formula	symmetry	system	method	remark	result
Li2MnBr4	Amm2	-	DFT-HSE06	-	total magnetization of the cell 20 μB; maximum spin magnetic moment on a single atom 4.662 μB
LaNbO4	I41/a	Hf substituting for Nb, 12.5% Hf	DFT-r2SCAN	-	total magnetization of the cell 1 μB; maximum spin magnetic moment on a single atom 0.119 μB
BiAsSe3	R3m, #160	Ni atom occupying an As lattice site, substituted fraction x = 1/7	r2SCAN+rVV10	doubtful: the moment doesn't fit the electron count, so bands are partly filled on this k-mesh	total magnetization of the cell 2.036 μB; maximum spin magnetic moment on a single atom 1.351 μB
Bi2Se2ClI	P3m1, #156	Te atom occupying an I lattice site, substituted fraction x = 1/4	DFT (LDA)	doubtful	total magnetization of the cell 0.493 μB; maximum spin magnetic moment on a single atom 0.113 μB
In4Al2P5As	Cm, #8	neutral vacant In site (site 2 of 4), periodic cell with 48 atoms	WC	doubtful: the moment doesn't fit the electron count, so bands are partly filled on this k-mesh	total magnetization of the cell 2.833 μB; maximum spin magnetic moment on a single atom 0.550 μB
InGa2P3	Pmn21, #31	neutral Ga antisite on the P site (next to 4 Ga), periodic cell with 24 atoms	DFT-r2SCAN	doubtful: the moment doesn't fit the electron count, so bands are partly filled on this k-mesh	total magnetization of the cell 0.778 μB; maximum spin magnetic moment on a single atom 0.121 μB
Pt3Ni5	Cmmm	neutral O interstitial, 32-atom cell	DFT-PBEsol	doubtful	total magnetization of the cell 17 μB
LiLa2RuO6	C2/m, #12	Re atom occupying a Ru lattice site, substituted fraction x = 1/4	r2SCAN+rVV10	not the ground state; doubtful	total magnetization of the cell 7 μB; maximum spin magnetic moment on a single atom 1.886 μB
Ca2Al2O5	Ima2	Pd substituting for Ca, 25% Pd	DFT-PBEsol	-	total magnetization of the cell 2 μB; maximum spin magnetic moment on a single atom 1.186 μB
BaSr2ZnF8	P2/m	neutral Sr vacancy, 36-atom cell	DFT-PBEsol	-	total magnetization of the cell 2 μB; maximum spin magnetic moment on a single atom 0.142 μB
MgZn2S2Se	Cm, #8	In atom occupying a Mg lattice site, substituted fraction x = 1/6	PBEsol+D3	doubtful: the moment doesn't fit the electron count, so bands are partly filled on this k-mesh	total magnetization of the cell 0.889 μB; maximum spin magnetic moment on a single atom 0.278 μB
Cu2ZnO4	I41/amd, #141	Ga atom occupying a Zn lattice site, substituted fraction x = 1/4	r2SCAN+D3(BJ)	not the ground state	total magnetization of the cell 15 μB; maximum spin magnetic moment on a single atom 1.007 μB